DFT results

formula; space group; case; theory; remark; result
intermetallic ZrCd; P4/nmm, no. 129; r2SCAN lattice parameters and atomic positions; r²SCAN; -; "ρ₀λ product along a (constant mean free path approximation) 11.1 ×10⁻¹⁶ Ω m²; (ρ₀λ)_c, constant mean free path 21.9 ×10⁻¹⁶ Ω m²; constant-mean-free-path ρλ (harmonic mean over the three principal axes) 13.3 ×10⁻¹⁶ Ω m²"
a free-standing (001) film of 6 cation layers cut from tetragonal (P42/nmc) HfO2; -; indexed on a 3.6 × 3.6 × 5.2 Å cell, with 2 NH3 taken up on each face per 25 Å² cell; r2SCAN+rVV10; "not checked against measurements; it may have no barrier to the lower form; only metastable"; "average bond length d_avg between surface NH3 and its 1 coordinating cation 2.41 Å; mean Bader charge qB of surface NH3 ligands bound to 1 metal centre 0.02 e; mean surface M–(μ_2-O) bond distance 2.05 Å; ⟨q_Bader⟩ of surface O_2c -1.30 e; mean surface M–(μ_4-O) bond distance 2.22 Å; ⟨q_Bader⟩ of surface O_4c -1.33 e"
gaseous IrH2Cp; -; -; ωB97X-D3(BJ); -; μ_tot 3.31 D
pristine β-Ga2O3(010); -; "S atom (in C2H5S; bonded to C, and to 2 Ga of the surface) of reacted EtSH (split into C2H5S (on Ga) and H (on O)), adsorbed at a surface density of 0.73 × 10¹⁴ per cm²"; r2SCAN ΔSCF on r2SCAN+rVV10 geometries; "not checked against measurements; the surface is metastable, as it has a lower form; other products may be lower"; "ΔEB(S 2p3/2) relative to S bound to H and C in C₂H₅SH(g) -0.54 eV; initial-state part of the S 2p3/2 shift (relative to S bonded to H and C in gaseous EtSH) 1.62 eV; final-state (screening) part of the S 2p3/2 shift (relative to S bonded to H and C in gaseous EtSH) -2.16 eV"
wurtzite Ga0.75Sc0.25N with O on 12.5% of the anion sites and compensating vacancies on 4.17% of the cation sites; -; stress-free, one quasi-random Ga34Sc12N42O6 cell; r²SCAN; not checked against measurements; kt² 7.0 %
amorphous In-Ga-Zn-O (In:Ga:Zn = 3:1:2); -; "Zn atom (bonded to 5 O; to 4 O without the defect; 2.40 Å from the defect) at interstitial H (charge +1; as a hydroxyl; nearest metals Zn at 2.4 Å, In at 2.5 Å, In at 2.7 Å, Ga at 3.0 Å and In at 3.0 Å)"; LAK on r2SCAN geometries; "such values missed their lab check; a learned potential made the glass; the sign means little, as η is near 1"; nuclear quadrupole coupling constant C_Q of ⁶⁷Zn -16.0 MHz
Ruddlesden-Popper Ca3Ti2O7; -; (001) film at -2% biaxial strain, space group Cmc21, the ideal Ruddlesden-Popper cell's axes a ≤ b, single domain at 0 K and fixed strain; r2SCAN+rVV10 with PBEsol's Born charges and ε∞; "this method missed its lab check; the cell is polar, so this may be a frozen ferroelectric's response"; "⟨εs⟩ 59.9; zero-frequency dielectric constant for E ⊥ film plane 29.3; static εr (E ∥ a) 75.2; static dielectric constant along b 75.2; zero-frequency relative permittivity for E ∥ c 29.3"
Si(001)-(2×1):Cl surface, apart from the reacting sites; -; "reaction SiCl2(g) → SiCl2* (addition to dangling bonds; the Si atom bridges the two sites) at the two atoms of one dimer (bare Si and bare Si), 2.36 nm² surface cell"; HSE06-D3(BJ)//r2SCAN+rVV10 with a ωB97M-V cluster correction; "not checked against measurements; one of the step's bonds has already formed"; adsorption energy before reaction (negative if bound) -1.53 eV
gas-phase DI process e⁻ + AsH(NH2) → 2e⁻ + AsH⁺ + NH2; -; -; B2GP-PLYP-D3(BJ)//ωB97X-D3(BJ); not checked against measurements; thermodynamic threshold (T = 0 K) 12.20 eV
gas-phase reaction Ir(MeCp)(chd) + NH3 → Ir(NH2)(chd) + MeCpH; -; chd: 1,3-cyclohexadiene; ωB97M(2)//PBE0-D3(BJ); "not checked against measurements; the saddle lies below the separated products; the barrier from the reactants' complex may be much higher"; enthalpy of activation at 298 K (one step, relative to separated reactants) 173.4 kJ mol⁻¹
Zr-doped monoclinic HfO2 (P21/c, 50% of cation sites) with the dopants successively filling adjacent cation planes perpendicular to the a axis of the polar phase; -; no external stress, supercell composition Hf16Zr16O64; r2SCAN+rVV10; not checked against measurements; relative energy with respect to the ferroelectric Pca2_1 phase -39.0 meV per formula unit
solution-phase equilibrium C4H5NO4²⁻ + [Co(H2O)6]²⁺ ⇌ [Co(C4H5NO4)(H2O)3]⁰ + 3 H2O (solvent: water); -; ligand, in any protonation state: iminodiacetate; ωB97M-V/SMD//B3LYP-D4 with no outer waters; "this method missed its lab check; the method's mean absolute error on like measurements is 8.1 log units"; "log10 of the stability constant at 25 °C 20.7; ΔrG⦵(25 °C) -118.1 kJ mol⁻¹"